When C$_{16}$H$_{12}$CoN$_6$S$_2$ (space group C2/c) is calculated with r²SCAN+rVV10, the volume is 11.1 Å^3/atom. We ran r²SCAN on the niobium iridium silicide Nb$_2$IrSi$_2$ (space group C2/m) and found that its average partial charge on niobium by Bader partitioning is 1.10 e, its average partial charge on iridium by Bader partitioning is -2.07 e and its average partial charge on silicon by Bader partitioning is -0.06 e. When the calcium tin oxide Ca$_2$Sn$_3$O$_8$ (space group P6$_3$mc) is calculated with r²SCAN, the G is 38.2 GPa, the E-modulus is 103 GPa, the Poisson coefficient is 0.35, the ρ$_{calc}$ is 5.08 g/cm³, the hydrostatic bulk modulus is 108 GPa and the elastic anisotropy (universal index) is 0.90. When In$_4$Sn$_3$ intermetallic (space group R$\bar{3}$m) is calculated with r²SCAN, the interband imaginary permittivity ε″ at 3 eV is 4.3 and the interband imaginary permittivity ε″ at 5 eV is 3.2.